Hf2Al in I4/mcm was studied in r²SCAN, where its lattice constant a equals 6.804 Å and its lattice constant c equals 5.242 Å. Experiment gives it a = 6.785, c = 5.385 Å (CuAl2 type). Hf1 N4 Ti2 Zr1 in R-3m was studied in r²SCAN, where its lattice constant a equals 3.124 Å, its lattice constant c equals 30.37 Å, its density equals 8.178 g/cm³, its mean distance to the nearest neighbour equals 2.182 Å and its shortest distance between two atoms equals 2.150 Å.